Si(100)-(2×1), with one H on each dimer atom, then modified (H replaced by I: 3.4 per nm²), recoil ejection of SiI from the surface, kick along the outward normal to the group SiI as a whole, which has 3 Si-Si bonds to the surface and whose Si lies 2.27 Å below the highest atom, 1.18 nm² cell at 0 K, one trajectory after a recoil of 31.27 eV, the departing fragment being the kicked atoms with any ligands that hung on them, less any that have broken away by r2SCAN molecular dynamics -> inward force on the departing fragment at 8.52 fs 3.35 eV/Å, inward force on the departing fragment at 17.23 fs 4.50 eV/Å, inward force on the departing fragment at 26.04 fs 3.73 eV/Å, inward force on the departing fragment at 34.98 fs 2.59 eV/Å, inward force on the departing fragment at 44.04 fs 1.84 eV/Å, inward force on the departing fragment at 53.25 fs 1.72 eV/Å
F/Al(100) at a coverage of 9.4 atoms/nm², recoil ejection of AlF from the surface, kick along the outward normal to the group AlF as a whole, which has 4 Al-F bonds to the surface and whose Al lies 2.09 Å below the highest atom, 1.27 nm² cell at 0 K, one trajectory after a recoil of 10.63 eV, the departing fragment being the kicked atoms with any ligands that hung on them, less any that have broken away by r2SCAN molecular dynamics (remark: may be off, as the trajectory didn't conserve energy well) -> inward force on the departing fragment at 93.62 fs 0.79 eV/Å, inward force on the departing fragment at 117.09 fs 1.27 eV/Å, inward force on the departing fragment at 146.97 fs -0.71 eV/Å, inward force on the departing fragment at 177.29 fs 0.47 eV/Å, inward force on the departing fragment at 209.41 fs 3.05 eV/Å, inward force on the departing fragment at 268.2 fs -2.77 eV/Å
TiN(100) in which 11.2 N per nm² have been replaced by O, from an initially bare slab, recoil ejection of TiO from the surface, kick along the outward normal to the group TiO as a whole with ligands that it shared with its neighbours, which has 4 Ti-O and 3 O-Ti bonds to the surface and whose Ti lies 0.88 Å below the highest atom, 0.71 nm² cell at 0 K, one trajectory after a recoil of 7.328 eV, the departing fragment being the kicked atoms with any ligands that hung on them, less any that have broken away by r2SCAN molecular dynamics -> inward force on the departing fragment at 175.71 fs 0.17 eV/Å, inward force on the departing fragment at 178.51 fs 0.17 eV/Å
rearranged form of bare monoclinic HfO2(001), recoil ejection of Hf from the surface, kick 50° from the outward normal at a random open azimuth to the Hf atom, which has 5 Hf-O bonds to the surface and lies 0.92 Å below the highest atom, 1.06 nm² cell at 0 K, one trajectory after a recoil of 41.04 eV, the departing fragment being the kicked atoms with any ligands that hung on them, less any that have broken away by r2SCAN molecular dynamics (remark: may be off, as the trajectory didn't conserve energy well) -> inward force on the departing fragment at 12.3 fs 2.75 eV/Å, inward force on the departing fragment at 25.65 fs 5.37 eV/Å, inward force on the departing fragment at 38.64 fs 6.75 eV/Å, inward force on the departing fragment at 54.2 fs 2.87 eV/Å, inward force on the departing fragment at 71 fs 3.58 eV/Å, inward force on the departing fragment at 90.57 fs 3.65 eV/Å
fluorinated m-ZrO₂(1̄11) (18.0 F/nm²), recoil ejection of ZrF from the surface, kick along the outward normal to the group ZrF as a whole with ligands that it shared with its neighbours, which has 3 Zr-O, 3 Zr-F and 1 F-Zr bonds to the surface and whose Zr lies 2.30 Å below the highest atom, 1.33 nm² cell at 0 K, one trajectory after a recoil of 17.5 eV, the departing fragment being the kicked atoms with any ligands that hung on them, less any that have broken away by r2SCAN molecular dynamics (remark: may be off, as the trajectory didn't conserve energy well) -> inward force on the departing fragment at 94.34 fs 1.66 eV/Å, inward force on the departing fragment at 121.93 fs 1.13 eV/Å, inward force on the departing fragment at 156.41 fs 1.68 eV/Å, inward force on the departing fragment at 216.1 fs -0.17 eV/Å, inward force on the departing fragment at 278.72 fs 0.11 eV/Å, inward force on the departing fragment at 326.72 fs -0.04 eV/Å